DFT results

Σ5 (001) twist grain boundary in C11b WSi2
functional: DFT (PBEsol)
remark: not checked against measurements; a lower structure may exist
grain boundary energy: 2.414 J/m²

Σ83 [11-2](735) symmetric tilt GB in FCC Rh
functional: DFT (PBEsol)
remark: the same calculation in r2SCAN missed its lab check
grain boundary energy: 1.573 J/m²